Computed values

With r2SCAN+D3(BJ), we obtain for InCaRbP₂ in P4̄m2 a theoretical Eg^dir of 1.290 eV.